Calculated properties

cubic RuAl (space group No. 221), Hf substituting for Al at the unstable stacking fault for [001] slip on the (110) plane | r2SCAN (remark: not checked against measurements; the reference site may not be converged; this method probably overstates the magnetism; the straight path's top, though a path that relaxes sideways is lower) | segregation energy at the site closest to the fault plane (negative = bound): 0.402 eV | ΔE_seg (most favorable site near the fault, negative = segregation favored): -0.020 eV
α-quartz SiO2 (space group No. 154), Cd substitutional on Si (Cd_Si), total magnetization (μB): 4 for q = +2, 3 for q = +1, metastable minimum for q = +1 | DD-r²SCAN (remark: the same atoms are lower as another defect; the spin is unsure) | mass-weighted displacement ΔQ between charge states +2 and +1: 4.39 amu^½ Å | maximum ionic displacement between the +2 and +1 charge states: 0.33 Å
initially bare monoclinic ZrO2(-111), after adsorbing 6.8 HBr per nm², reaction HBr(g) → HBr(surface, split or whole), 1.33 nm² cell | HSE06//r²SCAN+rVV10 (remark: not checked against measurements; a rebuilt layer, which a real surface needn't reach) | avg. reaction energy, zero to current coverage: -1.13 eV | average reaction energy from 5.3 per nm² to this coverage: -0.22 eV
HF on amorphous HfO2 with fluorine at 6.7 per nm², adsorbed as the whole molecule, 0.84 per square nanometre | RPA@PBEsol//r²SCAN+rVV10 (remark: not checked against measurements; one small patch, and a learned potential made the glass; the surface is metastable, as it has a lower form; at best metastable, as a reacted form is lower in r2SCAN+rVV10; a bond of the surface opens) | Ead (negative values indicate attraction to the surface): -0.95 eV
perovskite SrTiO3 with 1 Zr for Ti in 4 formula units, (111) film clamped to the lattice of SrRuO3, space group P1 | LDA (remark: not checked against measurements; for one orientation of the dopants) | strain energy relative to the unstrained cell: 15.0 meV per formula unit | mean of the two in-plane principal stresses (tension taken as positive): -3.6 GPa | ε_biaxial (positive in tension): -1.12 %
adsorbed SiClI2 on Co/Si-terminated CoSi2(110) | RPBE//rev-vdW-DF2 (remark: the same calculation in rev-vdW-DF2 missed its lab check; some starts fell apart, so it may be short-lived) | E_form using HCl, SiH4, HI and H2 gases as references: -2.52 eV
beta-Si3N4, missing N atom (v_N), lowest-energy structure taken separately for each charge | r2SCAN (remark: the supercell may bias an open shell's anisotropy; not checked against measurements) | lowest principal value of the force dipole tensor at defect charge q = 0 (positive when it dilates the crystal): -10.6 eV | P2 (q = 0), elastic dipole tensor eigenvalue with P1 ≤ P2 ≤ P3 (positive for expansion): -3.2 eV | highest principal component of the elastic dipole tensor, P_max (charge state 0, positive for expansion of the host): 4.6 eV
a-InGaZnO (In:Ga:Zn = 3:2:1), O atom (bonded to 1 In and 2 Ga; 3.28 Å from the defect) at interstitial H (charge +1; as a hydroxyl; nearest metals Zn at 2.4 Å, Ga at 2.5 Å, In at 2.6 Å, In at 2.9 Å and Ga at 3.0 Å) | r2SCAN (remark: not checked against measurements; a learned potential made the glass; without the cell's charged background, about 0.2 eV higher per unit of positive charge; with the core hole its sign may differ) | O 1s BE shift (initial state only) vs. mean O BE of the defect-free film: 0.40 eV | initial-state O 1s core-level binding energy shift relative to the same atom in the defect-free structure: 0.25 eV
an antiparallel bilayer of PtSe2 in AbC AcB stacking, under a vertical pressure of 2 GPa, sites lettered from the bottom, anions in capitals | r²SCAN+rVV10 (remark: not checked against measurements) | van der Waals gap (distance between facing atomic planes): 2.728 Å | electrostatic potential step Δφ across the slab (vacuum above minus below): 112.2 mV | interlayer C-mode frequency (rigid-layer approximation): 21.6 cm^-1 | rigid-layer breathing mode frequency: 35.3 cm^-1 | difference in mean electrostatic potential at the atomic sites (upper layer minus lower): 98.5 mV | interlayer electron transfer (bottom to top): -4.52 ×10¹² cm⁻²
the gas-phase dissociative electron attachment e⁻ + Si(OH)4 → Si(OH)3 + OH⁻ | CCSD(T)//ωB97X-D3(BJ) (remark: not checked against measurements) | thermochemical onset at 0 K: 4.14 eV
polar orthorhombic (Pca21) ZrO2 with Sc on 12.5% of the cation sites and compensating vacancies on 3.12% of the O sites, zero pressure, one Zr28Sc4O62 SQS | r²SCAN+rVV10 (remark: the polar phase is strongly distorted) | average clamped static dielectric constant: 32.4 | ε11^S (static, a = long axis): 21.3 | κ along b (static, fixed strain): 27.2 | ε33^S (static, polar axis c): 48.8
neodymium-doped wurtzite AlN (25% of cation sites), zero pressure, one Al36Nd12N48 SQS, single-domain state | HSE06 (remark: not checked against measurements) | 33 component of the piezoelectric stress tensor e: 1.43 C/m² | 31 component of the piezoelectric stress tensor e: -0.71 C/m² | 15 component of the piezoelectric stress tensor e: -0.53 C/m² | effective piezoelectric stress coefficient e31,f of a clamped film: -1.27 C/m²